Calculated properties

amorphous oxide with a metal composition of In:Ga:Zn = 1:1:2, H atom (neighbours Ga at 1.72 Å (which has 5 O), Zn at 2.18 Å (4 O), In at 2.18 Å (5 O); nearest O at 2.41 and 2.42 Å) at interstitial H (charge -1; as H on metal; nearest metals Ga at 1.7 Å, Zn at 2.2 Å, In at 2.2 Å, Zn at 2.8 Å and In at 3.1 Å) by LAK on r2SCAN geometries (remark: such values missed their lab check, which had only other elements; a learned potential made the glass; usually not the lowest form at this charge) => ²H QCC (C_Q) 0.033 MHz, EFG tensor asymmetry 0.76
amorphous gallium-zinc oxide (2:1 Ga:Zn), H atom (of a hydroxyl; nearest O at 0.970 and 2.28 Å; its O has Zn at 2.03 Å (which has 4 O), Ga at 2.04 Å (5 O), Zn at 2.15 Å (4 O)) at interstitial H (charge -1; as a hydroxyl; nearest metals Ga at 2.4 Å, Zn at 2.4 Å, Zn at 2.5 Å, Ga at 3.0 Å and Ga at 3.4 Å) by HSE06 on r2SCAN geometries (remark: such values missed their lab check, which had only other elements; a learned potential made the glass; metals trap two of the electrons; includes a lasting rearrangement of the glass) => ²H QCC (C_Q) 0.290 MHz, EFG tensor asymmetry 0.04
amorphous oxide with a metal composition of In:Ga:Zn = 3:2:1, H atom (neighbours Zn at 1.85 Å (which has 3 O), In at 1.90 Å (4 O); nearest O at 2.71 and 2.71 Å) at an O vacancy holding one H (charge +1; as H on metal; the missing O was bonded to 1 In, 1 Ga and 2 Zn; nearest metals In at 2.0 Å, Zn at 2.1 Å, Zn at 2.3 Å, Ga at 2.5 Å and In at 3.6 Å) by HSE06 on r2SCAN geometries (remark: such values missed their lab check, which had only other elements; a learned potential made the glass; includes a lasting rearrangement of the glass) => ²H QCC (C_Q) 0.044 MHz, EFG tensor asymmetry 0.23
amorphous indium-zinc oxide (1:5 In:Zn), H atom (of a hydroxyl; nearest O at 1.022 and 1.56 Å; its O has Zn at 1.99 Å (which has 4 O), Zn at 2.07 Å (4 O), In at 2.17 Å (5 O)) at interstitial H (charge +1; as a hydroxyl; nearest metals Zn at 2.4 Å, Zn at 2.5 Å, Zn at 2.5 Å, Zn at 2.6 Å and In at 2.7 Å) by LAK on r2SCAN geometries (remark: such values missed their lab check, which had only other elements; a learned potential made the glass) => ²H QCC (C_Q) 0.143 MHz, EFG tensor asymmetry 0.05
amorphous oxide with a metal composition of In:Ga:Zn = 2:1:3, H atom (of a hydroxyl; nearest O at 0.984 and 1.91 Å; its O has Zn at 2.10 Å (which has 4 O), In at 2.24 Å (6 O), In at 2.30 Å (6 O)) at interstitial H (charge +1; as a hydroxyl; nearest metals Zn at 2.4 Å, Zn at 2.4 Å, In at 2.5 Å, In at 2.6 Å and In at 2.7 Å) by LAK on r2SCAN geometries (remark: such values missed their lab check, which had only other elements; a learned potential made the glass) => ²H QCC (C_Q) 0.238 MHz, EFG tensor asymmetry 0.08
amorphous In-Ga-Zn oxide (In:Ga:Zn = 3:1:2), H atom (neighbours Zn at 1.64 Å (which has 3 O), Zn at 1.79 Å (4 O); nearest O at 2.77 and 2.79 Å) at interstitial H (charge -1; as H on metal; nearest metals Zn at 1.6 Å, Zn at 1.8 Å, Zn at 3.0 Å, Zn at 3.6 Å and Ga at 3.7 Å) by LAK on r2SCAN geometries (remark: such values missed their lab check, which had only other elements; a learned potential made the glass; usually not the lowest form at this charge; includes a lasting rearrangement of the glass) => ²H QCC (C_Q) 0.062 MHz, EFG tensor asymmetry 0.29
amorphous In-Ga-Zn oxide (In:Ga:Zn = 1:2:1), H atom (neighbours Ga at 1.66 Å (which has 4 O), Zn at 1.78 Å (3 O); nearest O at 2.89 and 2.92 Å) at an O vacancy holding one H (charge +1; as H on metal; the missing O was bonded to 1 In, 1 Ga and 1 Zn; nearest metals Zn at 2.0 Å, Ga at 2.0 Å, In at 2.9 Å, Ga at 3.1 Å and Ga at 3.2 Å) by r2SCAN (remark: such values missed their lab check, which had only other elements; a learned potential made the glass) => ²H QCC (C_Q) 0.066 MHz, EFG tensor asymmetry 0.27
amorphous indium-zinc oxide (1:3 In:Zn), H atom (of a hydroxyl; nearest O at 0.969 and 2.34 Å; its O has Zn at 2.12 Å (which has 4 O), In at 2.21 Å (6 O), In at 2.27 Å (4 O)) at an O vacancy holding two H (charge +2; as one H on metal and a hydroxyl; the missing O was bonded to 1 In and 3 Zn; nearest metals In at 1.9 Å, Zn at 2.2 Å, Zn at 2.2 Å, Zn at 2.3 Å and In at 3.3 Å) by r2SCAN (remark: such values missed their lab check, which had only other elements; a learned potential made the glass) => ²H QCC (C_Q) 0.291 MHz, EFG tensor asymmetry 0.03